DFT results

As measured, GeTe (R3m) has a hole mass of 0.3 m_e (2e+20 carriers per cm³, density-of-states).
Q: What does r2SCAN+rVV10 give for γ-germanium telluride [Pnma]?
A: The me* (DOS) is 0.62 mₑ, the Nc at 300 K is 1.2e+19 cm⁻³, the E_CB2 − E_CB1 is 0.00 eV, the hole eff. mass is 0.069 mₑ, the mh* (DOS) is 0.18 mₑ and the NV (300 K) is 2e+18 cm⁻³.

Task: estimate the r²SCAN result for orthorhombic Nd2O6Te [P2_12_12_1].
Answer: hole effective mass along a 12 mₑ, hole mass parallel to the c-axis 15 mₑ and hole effective mass along b 15 mₑ